Computed values

Within BEEF-vdW + harmonic transition-state theory on rescaled rev-vdW-DF2 geometries and vibrations, outward diffusion of H at the TiN(100) surface (Γ_H = 9.8 nm⁻² (7 atoms per cell), only the most weakly bound adatom moves, most stable site 2.15–4.3 Å deep → most stable site 0–2.15 Å deep, over-the-barrier only (no tunneling)) (remark: not checked against measurements) is found to have a log₁₀[k(200 °C)/s⁻¹] of 9.1, a log₁₀[k(300 °C)/s⁻¹] of 9.9 and a log₁₀[k(400 °C)/s⁻¹] of 10.4.